Simulation summary

HgAsBr (space group P2_1/m, No. 11); HSE06; theoretical band gap: 1.81 eV
Ca6La2Mn7CrO24 (space group P-1, No. 2); r2SCAN+U; saturation magnetisation μ_0M_s: 0.51 T; spin polarization ratio at the Fermi level: 100 %